{"compound": "Ca3Al2Si3O12", "space_group": "Ia-3d", "system": "Ti on Al's site", "method": "r2SCAN with HSE06 band edges", "luminescence band width at room temperature for capture of a hole by the defect with charge 0 [eV]": 0.76}
{"compound": "P4ON6", "space_group": "#58", "system": "sulfur replacing nitrogen (S_{N}), Wyck. 8h, x/a = 0.18, y/b = 0.88, z/c = 0.3", "method": "r2SCAN with HSE06 band edges", "remark": "further charges may be stable", "luminescence band width at room temperature for capture of a hole by the defect with charge -1 [eV]": 0.73}
{"compound": "Sr2BiScO6", "space_group": "#14", "system": "magnesium replacing scandium (Mg_{Sc})", "method": "r2SCAN with HSE06 band edges", "remark": "further charges may be stable", "PL band width W(300 K) for electron capture by the 0 state [eV]": 0.59}
{"compound": "Dy2ZnS4", "space_group": "#62", "system": "zinc vacancy defect (Vac_{Zn})", "method": "r2SCAN with HSE06 band edges", "PL band width W(300 K) for electron capture by the -1 state [eV]": 0.43}
{"compound": "monoclinic Ba2BiSbO6", "system": "tin replacing bismuth (Sn_{Bi})", "method": "r2SCAN with HSE06 band edges", "luminescence band width at room temperature for capture of a hole by the defect with charge -1 [eV]": 0.55}
{"compound": "BaBiBS4", "space_group": "#12", "system": "lanthanum replacing barium (La_{Ba})", "method": "r2SCAN with HSE06 band edges", "remark": "further charges may be stable", "PL band width W(300 K) for electron capture by the +2 state [eV]": 0.39}
{"compound": "La6MoO12", "space_group": "#148", "system": "lanthanum-on-molybdenum antisite (La_{Mo})", "method": "r2SCAN with HSE06 band edges", "remark": "further charges may be stable", "PL band width W(300 K) for electron capture by the -2 state [eV]": 0.54}
{"compound": "ordered MgGe0.5Si0.5N2", "space_group": "#31", "system": "germanium-on-magnesium antisite (Ge_{Mg})", "method": "r2SCAN with HSE06 band edges", "remark": "further charges may be stable", "luminescence band width at room temperature for capture of a hole by the defect with charge 0 [eV]": 0.63}
{"compound": "B-Ta2O5", "space_group": "C2/c", "system": "interstitial Pt", "method": "r2SCAN with HSE06 band edges", "remark": "further charges may be stable", "PL band width W(300 K) for electron capture by the +1 state [eV]": 0.65}
{"compound": "BaPtCl6", "space_group": "#15", "system": "sodium replacing barium (Na_{Ba})", "method": "r2SCAN+rVV10 with HSE06 band edges", "remark": "further charges may be stable", "PL band width W(300 K) for electron capture by the 0 state [eV]": 0.47}
{"compound": "Na2PdO2", "space_group": "Immm", "system": "N on O's site", "method": "r2SCAN with HSE06 band edges", "luminescence band width at room temperature for capture of a hole by the defect with charge -1 [eV]": 0.39}
{"compound": "Cd4BeSe5", "space_group": "I-4", "system": "Cd vacancy", "method": "r2SCAN+rVV10 with HSE06 band edges", "remark": "further charges may be stable", "PL band width W(300 K) for electron capture by the -1 state [eV]": 0.40}
{"compound": "C", "space_group": "Fd-3m", "system": "Ir on C's site", "method": "HSE06 hybrid DFT", "luminescence band width at room temperature for capture of a hole by the defect with charge 0 [eV]": 0.41}
{"compound": "wolframite-type ScTaO4", "system": "scandium self-interstitial (Sc_{i})", "method": "r2SCAN with HSE06 band edges", "luminescence band width at room temperature for capture of a hole by the defect with charge +2 [eV]": 0.53}
{"compound": "Hf2ZrPt4Sb4", "space_group": "#121", "system": "antimony vacancy defect (Vac_{Sb}), 4e (0, 0, 0.27)", "method": "r2SCAN with HSE06 band edges", "PL band width W(300 K) for electron capture by the 0 state [eV]": 0.17}
{"compound": "AlSb", "space_group": "#216", "system": "aluminum vacancy defect (Vac_{Al})", "method": "HSE06 hybrid DFT", "remark": "further charges may be stable", "PL band width W(300 K) for electron capture by the -1 state [eV]": 0.25}